formula	system	method	remark	E$_B$(F 1s) − E$_B$(F 1s, F bonded to Xe in XeF$_2$ gas) [eV]	F 1s BE shift due to final-state effects, referenced to F bound to Xe in XeF$_2$ vapor [eV]
bare, unpassivated (001) surface of the monoclinic polymorph of HfO$_2$	F atom (bonded to Xe) of intact adsorbed XeF2, adsorbed at an areal density of 0.95/nm²	r²SCAN ΔSCF on r²SCAN+rVV10 geometries	not checked against measurements; the surface is metastable, as it has a lower form; at best metastable, as a reacted form is lower; less sure, as electrons probably drifted into a level that the hole pulls down	-0.79	-2.09